Calculated properties

At the r2SCAN+rVV10 level, the reaction AsH3 → AsH2* + H* (with the H going to the surface's O) on a-HfO₂ slab with 6.7 surface OH per nm² (1.19 nm² supercell) (remark: one patch of a glass that a learned potential made; other bonds change too) shows a net Bader charge of the reacting Hf atom at the TS of 2.67 e, a net Bader charge of the reacting O atom at the TS of -1.26 e, a net Bader charge of the reacting As atom at the TS of 0.14 e and a net Bader charge of the reacting H atom at the TS of 0.33 e.